First-principles data

When SnPtS3Te (P3m1) is calculated with TPSS, the mean density of states in a window of roughly ±0.2 eV centred on EF is 0.244 states/eV per atom.
When Ti3MoPd2 (P-3m1) (at 4 GPa) is calculated with GGA-PBEsol, the theoretical bandgap is 0.00 eV.